## CsRbLi2I4 [Imm2], +2% biaxial strain in the (100) plane
DFT (PBEsol) results
elastic strain energy: 2.222 meV atom⁻¹
mean biaxial stress (tension positive): 0.441 GPa

## TiSe2I2 [C2/m], in the unit cell of ZrSe2I2
r2SCAN+D3(BJ) results
frequency of the lowest Γ-point optical mode (negative values denote imaginary frequencies): 45.35 cm-1

## FrNa2TaO4 [I-42m]
r2SCAN meta-GGA results
remark: doubtful
orientationally averaged effective hole mass (harmonic average): 1.799 m₀

## CsTaO3 [R-3]
MACE-MPA-0 (machine-learned potential) results
arithmetic mean of the Voigt and Reuss shear moduli: 27.60 GPa
Young's modulus E in the Hill approximation: 69.53 GPa
c11: 172.9 GPa
c12: 86.30 GPa
c13: 15.01 GPa
c33: 30.73 GPa

## Hf2GeN [P63/mmc], (0001) biaxial strain, ε = +1.2%
LAK results
V/N: 15.7 Å³/atom

## Sn2GePb5 [Pm], (001) biaxial strain, ε = +1.5%
HSE03 results
calculated band gap: 0.00 eV

## Hf2N2S [P-3m1]
revM06 results
calculated band gap: 3.36 eV

## InGaAl2N4 [P-42m], at 5 GPa
N12 results
calculated band gap: 2.27 eV

## CsK2AsO4 [I-42m]
MACE-MPA-0 (machine-learned potential) results
arithmetic mean of the Voigt and Reuss shear moduli: 9.75 GPa
Young's modulus E in the Hill approximation: 26.49 GPa
c11: 60.41 GPa
c12: 16.49 GPa
c13: 26.92 GPa
c33: 30.70 GPa

## Cd3Zn3SeTe5 [P3m1]
PET-MAD-S 1.6 (machine-learned potential) results
V/N: 30.8 Å³/atom

## Co2ZrGe2 [I4/mmm], (110) biaxial strain, ε = +1.6%
HSE06 hybrid DFT results
remark: without LO-TO splitting
highest-frequency Γ mode without LO–TO splitting: 341 cm-1

## AgPO3 [C2/m], in the unit cell of AgAsO3
evGW0@r2SCAN results
calculated E_g (direct): 2.418 eV

## Ti2WC2Si [P3m1]
DFT-LDA results
remark: doubtful: it includes the strain energy of another functional's geometry
formation energy from the elements: -0.61 eV per atom

## SrMgSn [Pnma]
DFT (PBEsol) results
arithmetic mean of the Voigt and Reuss shear moduli: 27.81 GPa
Young's modulus E in the Hill approximation: 67.60 GPa
ν_VRH: 0.215
polycrystalline longitudinal sound velocity: 4.155 km s⁻¹
transverse acoustic velocity v_T in polycrystalline form: 2.502 km s⁻¹
θ_D from elastic constants: 268.9 K

## Sc3CuAl3Ge2 [P-62m]
HSE06 hybrid DFT results
calculated band gap: 0.00 eV

## K2CaTiS4 [P2/m]
DFT (PBEsol) results
frequency of the lowest Γ-point optical mode (negative values denote imaginary frequencies): -139.8 cm-1